DFT results

Within rev-vdW-DF2, the band of the rock of CH3 bonded to Si (mixed with the antisymmetric Si-C stretch of CH3 bonded to Si; the 2nd highest in wavenumber of 3 such; 2 modes per cell) at the reacting site before the step O-SiMe3* + SiH2(NEt2)2 → O-SiH2(NEt2)* + SiMe3(NEt2) (earlier: SiMe3(NMe2) binds at O-H and loses NMe2 as HNMe2) on (101) surface of α-cristobalite SiO2 with 4.9 Q³ silanols/nm² (1.6 nm² surface cell) (remark: such values missed their lab check in r2SCAN+rVV10) is found to have an intensity-weighted average harmonic wavenumber of 747 cm⁻¹.